{"compound": "ScVAlC", "space_group": "No. 187", "system": "[112̄0] axis strained uniaxially by -3%", "method": "DFT-PBEsol", "electronic DOS in a window of about ±0.2 eV centered on the Fermi energy [states/eV per atom]": 0.513, "total energy per atom referenced to zero strain [meV atom⁻¹]": 9.193, "uniaxial tensile stress (negative in compression) [GPa]": -7.113}
{"compound": "Li₃Ag", "space_group": "No. 225", "method": "DFT-PBEsol", "electronic DOS in a window of about ±0.2 eV centered on the Fermi energy [states/eV per atom]": 0.374, "Fermi-surface average of v_F [10⁵ m/s]": 7.494, "Hill shear modulus [GPa]": 8.24, "Hill Young's modulus E_H [GPa]": 22.55, "elastic constant C11 [GPa]": 30.13, "elastic constant C12 [GPa]": 27.53}
{"compound": "Ti₂SiGe", "space_group": "No. 12", "method": "WC", "electronic DOS in a window of about ±0.2 eV centered on the Fermi energy [states/eV per atom]": 0.562, "Fermi-surface average of v_F [10⁵ m/s]": 3.345}
{"compound": "Ru₅Ir", "space_group": "No. 187", "system": "+2.4% [11̄00] uniaxial strain, lateral dimensions fixed", "method": "DFT-PBEsol", "remark": "doubtful: the k-mesh, or the interpolation on it, may be too coarse", "electronic DOS in a window of about ±0.2 eV centered on the Fermi energy [states/eV per atom]": 0.830}
{"compound": "ZrC", "space_group": "Fm-3m", "system": "on the lattice of TaC", "method": "DFT-r2SCAN", "electronic DOS in a window of about ±0.2 eV centered on the Fermi energy [states/eV per atom]": 0.122}
{"compound": "Fe₂SbTe", "space_group": "No. 187", "system": "[0001] axis strained uniaxially by +1.6%", "method": "DFT-r2SCAN", "electronic DOS in a window of about ±0.2 eV centered on the Fermi energy [states/eV per atom]": 0.936, "Fermi-surface average of v_F [10⁵ m/s]": 2.652, "electron spin polarization in an energy window around E_F [%]": -40.84, "highest spin moment of any atom [Bohr magnetons]": 1.997}
{"compound": "AlBNSb", "space_group": "No. 8", "system": "[010] axis strained uniaxially by -2.25%", "method": "LAK", "electronic DOS in a window of about ±0.2 eV centered on the Fermi energy [states/eV per atom]": 0.275}
{"compound": "Nb₅C₂N₃", "space_group": "No. 166", "system": "4 GPa", "method": "DFT-PBEsol", "electronic DOS in a window of about ±0.2 eV centered on the Fermi energy [states/eV per atom]": 0.429}